First-principles data

Ra₂CaC₆O₆N₆ (R3̄) by r2SCAN => heat of formation -1.36 eV per atom
La₆TeBr₈ (R3̄) by r2SCAN+rVV10 => interband ε_2 at 0.5 eV 22, interband ε_2 at 0.75 eV 7.3, interband ε_2 at 1 eV 4.9, interband ε_2 at 1.25 eV 7.3, interband ε_2 at 1.5 eV 9.5, interband ε_2 at 2 eV 8.8
Ba4BiSbN (I4mm) by r2SCAN+rVV10 => Sb quadrupolar coupling magnitude 58.9 MHz, highest nuclear quadrupole resonance frequency of antimony 17.7 MHz, N-site V_zz -0.64 ×10²¹ V/m², electric field gradient asymmetry η at the nitrogen nucleus 0.00, N quadrupolar coupling magnitude 0.314 MHz, highest nuclear quadrupole resonance frequency of nitrogen 0.235 MHz
Mn₈Sn₂B₃ (Pmmn) by r2SCAN => DOS at the Fermi level (SOC included) 0.41 per eV per atom
Sc₁₀PdAg₃ (P6₃/mmc) by r2SCAN => 3d-projected local density of states at the Fermi level per eV per scandium atom 0.48, 4d-projected local density of states at the Fermi level per eV per palladium atom 0.020, 4d-projected local density of states at the Fermi level per eV per silver atom 0.021
Ca₅Pd₄ (Pnma) by r2SCAN => electronic density of states at the Fermi level N(E_F) 0.36 per eV per atom
Mn₂NbTe₃ (P2₁/m) by r2SCAN+rVV10 => intralayer electron effective mass 0.98 m_0, n-type DOS effective mass 3.7 m_0, effective conduction band density of states (300 K) 1.8e+20 cm^-3, E(next same-spin CB) − E(lowest CB) 0.15 eV, effective hole mass 0.35 m_0, effective hole mass in the layer plane 0.24 m_0
C₁₀H₆O₂N₂F₆ (P1̄) by r2SCAN+rVV10 => average volume of carbon atoms by Bader partitioning 7.7 Å3, average volume of hydrogen atoms by Bader partitioning 4.5 Å3, average volume of oxygen atoms by Bader partitioning 16.5 Å3, average volume of nitrogen atoms by Bader partitioning 12.9 Å3, average volume of fluorine atoms by Bader partitioning 14.4 Å3
Rb₂UBrCl₆ (P1) by r2SCAN+U => shortest U–Cl bond length 2.51 Å, shortest Rb–Br bond length 3.26 Å
ScPt₆Ga (P4/mmm) by r2SCAN => scandium 3d occupation number per atom 1.9, Sc 3d-band center vs. E_F (occupied states) -3.16 eV, platinum 5d occupation number per atom 8.9, Pt 5d-band center vs. E_F (occupied states) -3.45 eV, gallium 4s occupation number per atom 1.3, Ga 4s-band center vs. E_F (occupied states) -6.80 eV
Eu2Cu6P5 (I4/mmm) by r2SCAN => resistivity–mean free path product along the worst axis 48.7 ×10⁻¹⁶ Ω m², spin polarization of the current 9 %
C₁₄H₁₂CoN₄O₅ (C2/m) by r2SCAN+rVV10 shifted to the HSE06 gap => n_∞ 1.83, ion-clamped dielectric constant 3.35, index of refraction at 589 nm 1.97, long-wavelength Δn 0.559, optical birefringence at 589 nm 0.755, E_onset (direct absorption, α = 1/μm) 2.27 eV